{"compound": "LaRh2Si2", "space_group": "I4/mmm", "method": "DFT (r2SCAN)", "phonon-limited resistivity at 300 K along the best direction [μΩ cm]": 15.52, "ratio of the highest to the lowest resistivity by direction": 2.14, "phonon-limited resistivity at 77 K by Ziman's formula in r2SCAN [μΩ cm]": 3.24, "rise of the phonon-limited resistivity with temperature at 300 K in r2SCAN [% per K]": 0.38, "Drude lifetime of the electrons at 300 K in r2SCAN [fs]": 12.1, "plasma energy in r2SCAN [eV]": 4.10}